We ran r2SCAN meta-GGA on Ta6Mo2Os in C2/m and found that its Ta–Mo nearest-neighbor distance is 2.74 Å and its Ta–Os nearest-neighbor distance is 2.76 Å.